Simulation summary

Within G0W0 with spin-orbit coupling, cubic CaPbS2 [Fd-3m] is found to have a calculated band gap of 2.81 eV.

CsRbZn8Sb2Te6O32 [P2] was studied in r2SCAN, where its average volume per atom equals 13.2 Å³/atom.

The (10-3) surface of Li4Sc3Zr7Ir8Cu3Sn6Sb4 [Pm] was studied in r2SCAN (remark: may be polar), where its E_surf equals 1.75 J/m^2.

Within r2SCAN, a triclinic TlSrPb2SnV3O12(001) slab [P-1] is found to have an E_surf of 0.25 J/m^2.

Within r2SCAN, orthorhombic PdGeO3 [Pnma] is found to have a total magnetic moment per atom of 0.00 μB/atom.

an orthorhombic Pd8AlGe2(123) slab [Immm] was studied in RPBE, where its *CO adsorption energy ΔE from RPBE equals -1.29 eV.

Within HSE06, cubic La3Sb5O12 [I-43m] is found to have a calculated smallest direct band-gap energy Eg,dir of 4.35 eV, a calculated band gap with SOC of 4.34 eV, a theoretical density of 5.77 g cm⁻³ and an energy above the convex hull of competing phases of -38 meV atom⁻¹.

Within r2SCAN, the (031) surface of Ba16HgPt7O24 [Amm2] (remark: may be polar) is found to have an E_surf of 0.74 J/m^2.

tetragonal BaSrOTe [P4/nmm] was studied in HSE06, where its calculated band gap equals 2.50 eV.

Within r2SCAN, orthorhombic Hf18Si19 [Pmmn] is found to have a heat of formation of -0.83 eV per atom.

a hexagonal WSi2N4(0001) slab [P6_3/mmc] was studied in r2SCAN, where its E_surf equals 0.05 J/m^2.

MgCdBe2S4 [Pc] was studied in r²SCAN+rVV10, where its total magnetic moment per atom equals 0.00 μB/atom.